crystal  system  method  remark  stable charge with the Fermi level at the VBM of 4H-SiC [e]  stable charge with the Fermi level at the CBM of 4H-SiC [e]
O dangling bond (backed by one Si) near the interface of SiO2 on the polar faces of 4H-SiC  3.3 Å into the amorphous SiO2 from interface 1, the Si face, (0001), of 4H-SiC against SiO2  HISS  one site in one model; shallow levels aren't counted  0.00  -1